| crystal | theory | remark | Ea from the adsorbed reactant [eV] |
|---|---|---|---|
| formation of cyclo[C(CH2CH3)(O)CCHCHCHCH]* and H* from cyclo[C(CH2CH3)(O)CHCHCHCHCH]* on the Mo(321) facet | RPBE//rev-vdW-DF2 | - | 0.96 |
| breakdown of CH2NH2 already adsorbed on N/Ti-terminated TiN(100) into CH2* and NH2* | r2SCAN+rVV10//rev-vdW-DF2 | the same calculation in rev-vdW-DF2 missed its lab check | 1.42 |
| the reaction CH3O* → CH3* + O* on Ru(10-11) | optB88-vdW//rev-vdW-DF2 | the same calculation in rev-vdW-DF2 missed its lab check | 1.30 |
| dissociation of adsorbed SiCl2SiCl3 into adsorbed SiCl3 and SiCl2 on the Si-terminated (112) surface of tetragonal MoSi2 | optB88-vdW//rev-vdW-DF2 | the same calculation in rev-vdW-DF2 missed its lab check; only an estimate, as no saddle converged | 0.70 |